WC gives a Si_N center (site 2 of 3) in GaAl5N6 (space group P31m) (1 in 18) a net spin moment of the cell of 1 μB and a largest spin moment on one atom of 0.209 μB.
DFT (PBEsol) predicts that TiWGe2Si2 (space group F222) (remark: without LO-TO splitting) has a top optical phonon of 391 cm⁻¹.
DFT (PBE) gives InGaAlAs3 (space group P3m1) a lattice constant a of 4.167 Å, a lattice constant c of 10.21 Å, a density of 4.716 g/cm³, a mean distance to the nearest neighbour of 2.514 Å and a shortest distance between two atoms of 2.486 Å.
DFT (PBEsol) predicts that the (010) facet of elemental gallium (space group Cmce) (15.3 Å film) has a work function of 4.64 eV. Experimentally, Ga (Cmce) has a work function of 4.19 eV.
DFT (PBEsol) predicts that the (11-20) facet of Au2Ag (space group P-3m1) (4.3 Å film) has a surface energy of 1.28 J/m².
PET-OMAD-S (machine-learned potential) predicts that the (010) facet of Ta3CN2 (space group Amm2) (4.6 Å film) has a surface energy of 3.09 J/m².
r2SCAN meta-GGA predicts that Ta substituting for Os in OsSb2 (space group Pnnm) (1 in 8) has a net spin moment of the cell of 1 μB and a largest spin moment on one atom of 0.493 μB.
GFN1-xTB (tight binding) gives an As_Se center (site 1 of 4) in Mo3NbS4Se4 (space group P3m1) (1 in 12) a density of states within about 0.4 eV of the Fermi level of 0.431 states/eV per atom.